First-principles data

NH2/NH-terminated a-Si3N4 (4.3 NH2 nm⁻², 4.3 NH nm⁻²), O atom (in a molecule with no bond to the surface; bonded to H and C; accepting an H bond from N, donating an H bond to N) of intact adsorbed MeOH, adsorbate coverage of 0.86 per nm²
functional: r²SCAN+rVV10
remark: one small patch, and a learned potential made the glass; the surface is metastable, as it has a lower form
d_O-H: 0.98 Å
d_O-C: 1.42 Å
d(H···A) of the H-bond accepted from N: 2.20 Å
H···N distance as donor D in D–H···N: 1.95 Å
z coordinate relative to the highest non-hydrogen atom of the slab without adsorbate: -0.2 Å

a-GaZnO (Ga:Zn = 1:5), O atom (bonded to 1 Ga and 2 Zn; 2.87 Å from the defect) at an O vacancy (charge 0; the missing O was bonded to 1 Ga and 3 Zn; nearest metals Zn at 1.5 Å, Zn at 1.6 Å, Zn at 1.6 Å, Ga at 2.6 Å and Zn at 3.2 Å)
functional: DFT-r2SCAN
remark: such values missed their lab check; a learned potential made the glass; the sign means little, as η is near 1
electric quadrupole coupling constant C_Q of the O-17 nucleus: 4.85 MHz
EFG tensor asymmetry: 0.91